Compound & Space group & Functional & Calculated bandgap [eV] \\
\hline
Sr$_{2}$CuTeF$_{3}$ & P4/nmm & HSE & 2.8 \\